Crystal	System	Functional	Remark	Mean nearest-neighbor distance of I [Å]	Shortest nearest-neighbor distance of I [Å]	Longest nearest-neighbor distance of I [Å]	Displacement of I from the lattice site [Å]	Mean nearest-neighbor distance of the replaced atom in the undoped host [Å]
wurtzite CdSe (P63mc) with I on 6.25% of the Se sites (1.1×10²¹ cm⁻³)	periodic array of neutral dopants, at the undoped r2SCAN+rVV10 lattice, site symmetry 3m	r²SCAN	not checked against measurements	2.973	2.955	3.026	0.06	2.642